First-principles data

- TiNbAu8 (P4/m): GGA-PBEsol TiAu$_{4}$–NbAu$_{4}$ mixing energy (I4/m endmembers as reference) 1.380 meV per atom, VRH Poisson's ratio 0.404, v$_{L}$ (polycrystal) 3.696 km/s, polycrystalline shear wave velocity 1.484 km/s, Debye temperature from elastic constants 195.6 K